Compound & Symmetry & System & Functional & Remark & Result \\
\hline
MgHgZnS3 & Imm2 & - & DFT (LDA) & - & hole effective mass (harmonic mean over directions) 0.384 m_e \\
monoclinic Mg2CdGeS4 & Cm & - & vdW-DF-C09 & doubtful & cell volume per atom 18.9 Å³ per atom \\
Cr2GaN & R3m & spins ferromagnetic & DFT-r2SCAN & doubtful & cell volume per atom 11.7 Å³ per atom \\
Sc2RuPd & Fm-3m & - & PET-MAD-S 1.6 (machine-learned potential) & - & speed of sound (longitudinal, polycrystalline) 5.053 km s⁻¹; transverse sound velocity vt of the polycrystalline aggregate 2.625 km s⁻¹; θD^el 341.6 K \\
orthorhombic Cu2MnI4 & Fmm2 & - & MACE-MPA-0+D3(BJ) (machine-learned potential) & - & cell volume per atom 30.3 Å³ per atom \\
orthorhombic NiFeSb2O8 & Cmmm & - & DFT-HSE06 & - & net magnetic moment μ 0.33 μB per atom \\
CrFe3 & Pm-3m & - & WC & doubtful & mean density of states in a window of roughly ±0.2 eV centred on EF 0.979 states/eV per atom; ⟨vF⟩ 3.378 10⁵ m/s; spin polarisation near the Fermi level -43.56 %; largest atomic spin magnetic moment 1.084 Bohr magnetons \\
cubic FeCu7 & Fm-3m & - & r²SCAN+rVV10 & not the ground state & mean density of states in a window of roughly ±0.2 eV centred on EF 0.822 states/eV per atom; spin polarisation near the Fermi level -64.42 %; largest atomic spin magnetic moment 2.966 Bohr magnetons \\